LDA gives BaMgLaRuO6 (I-4) (remark: not the ground state) a maximum spin magnetic moment on a single atom of 0.000 μ_B.
r²SCAN+D3(BJ) predicts that Cs substituting for Ba in Ruddlesden-Popper Ba2ZrO4 (I4/mmm) (1 in 10) has a maximum spin magnetic moment on a single atom of 0.209 μ_B.